MoSeTe [P-6m2]; LDA; frequency of the lowest Γ-point optical mode (negative values denote imaginary frequencies): 29.68 cm⁻¹
RhAl3 [P4/mmm]; PBEsol; frequency of the lowest Γ-point optical mode (negative values denote imaginary frequencies): 102.7 cm⁻¹
GaN, +3% (11-20) biaxial strain; LDA; frequency of the lowest Γ-point optical mode (negative values denote imaginary frequencies): 137.5 cm⁻¹
ordered MgSe0.25Te0.75 [Pm]; r2SCAN; frequency of the lowest Γ-point optical mode (negative values denote imaginary frequencies): 43.19 cm⁻¹; direction-averaged optical dielectric constant: 4.823; long-wavelength index of refraction (isotropic average): 2.196
ordered InP0.5As0.5 [P-4m2], +1.2% (001) biaxial strain; PBE+D3; frequency of the lowest Γ-point optical mode (negative values denote imaginary frequencies): 67.52 cm⁻¹
ScTaO4 [Cmmm]; MACE-MPA-0 (machine-learned potential); frequency of the lowest Γ-point optical mode (negative values denote imaginary frequencies): 17.15 cm⁻¹
ZrO2 [P42/nmc], -2.4% uniaxial strain along [001]; PBEsol; frequency of the lowest Γ-point optical mode (negative values denote imaginary frequencies): 140.2 cm⁻¹
tetragonal PbTiO3; PBE; frequency of the lowest Γ-point optical mode (negative values denote imaginary frequencies): 93.54 cm⁻¹
HfTi3O8 [Cmmm], on the lattice of GeTi3O8; PBEsol; frequency of the lowest Γ-point optical mode (negative values denote imaginary frequencies): 27.91 cm⁻¹; direction-averaged optical dielectric constant: 6.946
ordered In0.75Al0.25P [P-43m], +2.4% (001) biaxial strain; r2SCAN+D3(BJ)-ATM; frequency of the lowest Γ-point optical mode (negative values denote imaginary frequencies): 70.83 cm⁻¹; direction-averaged optical dielectric constant: 9.036
cassiterite (SnO2), uniaxial [001] strain of +3%; PBEsol; frequency of the lowest Γ-point optical mode (negative values denote imaginary frequencies): 110.2 cm⁻¹
SnSiC2 [P-4m2]; LDA; frequency of the lowest Γ-point optical mode (negative values denote imaginary frequencies): 236.8 cm⁻¹